* orthorhombic CaNbO3, (100) surface, slab thickness = 11.3 Å: HSE06 density of states within about 0.2 eV of the Fermi level 0.324 states/eV per atom
* Y2ZnIn (P4/mmm, no. 123), (110) surface, slab thickness = 12.7 Å: HSE06 density of states within about 0.2 eV of the Fermi level 0.743 states/eV per atom
* PdTi2Ge2 (P4/mbm, no. 127), (100) surface, slab thickness = 6.4 Å: optB88-vdW density of states within about 0.2 eV of the Fermi level 0.912 states/eV per atom
* Hf6GeAs2 (P-62m, no. 189), (10-10) surface, slab thickness = 12.4 Å: r2SCAN density of states within about 0.2 eV of the Fermi level 0.677 states/eV per atom